Simulation summary

a-SiO$_{2}$ with OH coverage of 4.1 nm⁻², N atom (in C2H8NSi; bonded to H, C and Si; accepting an H bond from O) of the adsorbed product of the step O-SiH2(NEt2)* → O-SiH2(NHEt)* + CH2=CH2 (earlier: SiH2(NEt2)2 binds at O-H and loses NEt2 as HNEt2), adsorbate coverage of 0.69 per nm²
functional: HSE06 ΔSCF on r²SCAN+rVV10 geometries
remark: not checked against measurements; one small patch, and a learned potential made the glass; the surface is metastable, as it has a lower form; the product may have lower forms
N 1s ΔE$_{B}$ vs. gas-phase BDEAS N bonded to 2 C and Si: 0.95 eV

H at an interstitial site in amorphous In-W oxide (In:W = 5:1 at. ratio), realization no. 4 of the 165-atom cell
functional: HISS + transition-state theory with r²SCAN prefactors
remark: a learned potential made the glass; the activation energy is too high, to judge by measurements on In-Ga-Zn oxides
E$_{a}$ of defect diffusion in charge state +1, 100–400 °C: 1.49 eV
log10 of the pre-exponential factor of the diffusion coefficient in cm²/s, q = +1, from 100 to 400 °C: -1.3

ferroelectric orthorhombic hafnia, lanthanum replacing hafnium paired with an oxygen-site vacancy, charge 0, spin 1/2, on the O site with 3 Hf at a mean 2.10 Å, about C1 symmetry, nucleus: La with 7 O at 2.30 to 2.82 Å, part of the defect, 3.68 Å from the atom with the most spin
functional: DD-PBE0 on HSE06 geometries
remark: hardly checked against measurements for such a metal; the electron may be partly the host's own; the isotropic part lacks core polarization
¹³⁹La Fermi contact hyperfine coupling: 400 MHz
axial component T of the ¹³⁹La A-tensor (A∥ = a$_{iso}$ + 2T): 45.7 MHz

H at an interstitial site in amorphous In-Si oxide (In:Si = 5:1 at. ratio), realization no. 5 of the 155-atom cell
functional: r²SCAN + transition-state theory
remark: a learned potential made the glass; the activation energy is too high, to judge by measurements on In-Ga-Zn oxides
defect diffusivity at 100 °C in charge state +1, as log10(D in cm²/s): -17.1
defect diffusivity at 200 °C in charge state +1, as log10(D in cm²/s): -13.7
defect diffusivity at 300 °C in charge state +1, as log10(D in cm²/s): -11.5
defect diffusivity at 400 °C in charge state +1, as log10(D in cm²/s): -9.9

Sb-segregated Mo(110)/TiN(001) coincidence interface, one impurity atom per 0.84 nm², near-coincidence match of 12:10 surface cells, in-plane rotation 26.2°, misfit accommodated by straining TiN -1.9% and -4.1%
functional: r2SCAN
remark: not checked against measurements; an idealized interface, with no sites tried inside the TiN; the fracture surfaces are metastable
solute segregation energy to the free TiN fracture surface relative to a substitutional site in bulk Mo (negative if bound): -0.35 eV

added Sn atom in a-SiBCN (8% H), ensemble mean over amorphous models, lowest-energy site in each
functional: PBEsol on r²SCAN geometries
remark: not checked against measurements; the glass is a bond-switching model; the guest binds to a flaw of the glass in some cells; a charge between them is left out, as it didn't stay on the guest; inside a band
charge-state transition level (+4/+2) referenced to the VBM: -0.39 eV

Ni2Al3 (P-3m1), dissolved Ga, rich limits set by the pure elements or spontaneous vacancies, ignoring other compounds
functional: r2SCAN
remark: this method missed its lab check; this route is in doubt
activation energy for Ni-vacancy-mediated diffusion at equilibrium under Ni-rich conditions, referenced to the most stable site: 7.16 eV
equilibrium E$_{a}$ for Al-vacancy-assisted diffusion from the ground-state site, Ni-rich: 2.88 eV
equilibrium E$_{a}$ for Ni-vacancy-assisted diffusion from the ground-state site, Al-rich: 3.28 eV
activation energy for Al-vacancy-mediated diffusion at equilibrium under Al-rich conditions, referenced to the most stable site: 4.32 eV

one Ag atom adsorbed on the Cu(110) slab with an applied equibiaxial tensile strain of 1.5%
functional: transition-state theory on r²SCAN+rVV10
remark: not checked against measurements
site-to-site jump frequency per path along the easiest direction at 25 °C: 4.1e+07 s⁻¹
site-to-site jump frequency per path along the easiest direction at 100 °C: 3.4e+08 s⁻¹
site-to-site jump frequency per path along the easiest direction at 250 °C: 3.9e+09 s⁻¹
site-to-site jump frequency per path along the easiest direction at 400 °C: 1.5e+10 s⁻¹